Task: estimate the mTASK result for CsScSe2O8 [#164] (remark: doubtful).
Answer: me* 1.15 mₑ

Q: What does GGA-PBEsol give for VTaRu2O8 [#44] (biaxially strained by +1.2% in the (010) plane)?
A: The theoretical E_gap is 0.00 eV.

Task: estimate the HSE result for AgPS [Pnma].
Answer: theoretical E_gap 0.91 eV

Q: What does PET-MAD-S 1.6 (machine-learned potential) give for WV2HfO10 [#75]?
A: The B0 is 76 GPa.

Q: What does HSE12s give for yttrium hexaboride [#221] (biaxially strained by +2% in the (110) plane)?
A: The theoretical E_gap is 0.00 eV.

Task: estimate the r²SCAN result for MnHf2Se4 [#12].
Answer: DOS within ~0.2 eV of EF 0.333 states/eV per atom, spin polarization near the Fermi level 1.85 % and largest local spin magnetic moment μ_spin 4.136 μ_B

Q: What does vdW-DF-cx give for CuMgSb [#194]?
A: The DOS within ~0.2 eV of EF is 0.131 states/eV per atom.

Task: estimate the PET-OMAD-S (machine-learned potential) result for Ir3La4Ge [#25] (at 3 gigapascals) (remark: doubtful: it relaxed to a cell whose proportions differ from the given one's by over 8%).
Answer: volume per atom 23.5 Å^3/atom

Task: estimate the vdW-DF result for Cu6MgGe [P4/mmm] (remark: doubtful: it includes the strain energy of another functional's geometry).
Answer: enthalpy of formation 0.05 eV atom⁻¹

Task: estimate the M06-SX result for SnPbMg2Te4 [#10].
Answer: theoretical lowest direct bandgap 0.483 eV

Task: estimate the GGA-PBEsol result for Pt4CoGe3 [#139].
Answer: volume per atom 14.8 Å^3/atom

Q: What does CAM-B3LYP give for C10H14MgN4O8 [#2]?
A: The theoretical E_gap is 8.07 eV.

Task: estimate the r2SCAN+D3(BJ) result for CH6N4O4 [#14] (remark: doubtful).
Answer: me* 5.70 mₑ

Task: estimate the GGA-PBEsol result for MgAsF5 [#71] (remark: doubtful).
Answer: average nearest-neighbour interatomic distance 1.928 Å and mean distance between the arsenic site and the 4 closest atoms 2.065 Å

Q: What does r²SCAN give for Bi2Ag2CuFr3 [#12]?
A: The enthalpy of formation is -0.24 eV atom⁻¹.

Q: What does HSE give for MgGaInS4 [#160]?
A: The enthalpy of formation is -0.87 eV atom⁻¹.

Task: estimate the r²SCAN result for NiCuSn2 [P21/m].
Answer: DOS within ~0.2 eV of EF 0.362 states/eV per atom

Task: estimate the HSE12 result for Pd7Co [#225].
Answer: theoretical E_gap 0.00 eV

Q: What does r²SCAN give for dicesium cerium hexachloride [#225] (remark: doubtful)?
A: The orientationally averaged effective hole mass (harmonic average) is 2.278 mₑ.

Q: What does GGA-PBEsol give for Co4TaSc3 [#123]?
A: The DOS within ~0.2 eV of EF is 0.889 states/eV per atom.

Task: estimate the r2SCAN+D3(BJ) result for C6H11NO5 [#1] (under uniaxial strain of +1.5% in the [010] direction).
Answer: E(ε) − E(0) 0.234 meV per atom and uniaxial stress (tension positive) 0.567 GPa

Q: What does GGA-PBEsol give for W2Lu2C3 [#12]?
A: The volume per atom is 13.7 Å^3/atom.

Task: estimate the LAK result for ZrTiPd2Si2 [R3m].
Answer: volume per atom 18.3 Å^3/atom

Q: What does LAK give for Pt7V [#225]?
A: The DOS within ~0.2 eV of EF is 1.344 states/eV per atom, the spin polarization near the Fermi level is -13.25 % and the largest local spin magnetic moment μ_spin is 0.312 μ_B.